Simulation summary

| formula | symmetry | functional | lowest optical phonon frequency at Γ (imaginary shown as negative) [cm^-1] |
|---|---|---|---|
| MgZnSeTe | R3m | AM05 | 37.09 |
| LiZrRhGe | F-43m, cubic | PET-OMAD-S (machine-learned potential) | 171.6 |
| CsLiTlBi | R3m | DFT-PBEsol | 46.76 |
| MgHgZnS3 | P3m1, trigonal | DFT-PBEsol | 35.17 |